First-principles data

* aqueous conversion of [PbF2(H2O)] (distorted trigonal pyramidal, singlet) to [PbF2(H2O)2] (seesaw, singlet), H₂O(l) used to balance the equation: r²SCAN-D4/SMD//B3LYP-D4 with no outer waters (remark: not checked against measurements) standard Gibbs energy difference (products − reactants) at 25 °C 6.0 kJ mol⁻¹
* aqueous conversion of [MoF4(H2O)2] (octahedral, triplet) to [MoF4(H2O)3] (capped octahedral, triplet), H₂O(l) used to balance the equation: ωB97M-V/SMD//B3LYP-D4 with 12 explicit outer waters and a learned potential's vibrations (remark: not checked against measurements; unsure by about 10 kJ/mol) standard Gibbs energy difference (products − reactants) at 25 °C 6.0 kJ mol⁻¹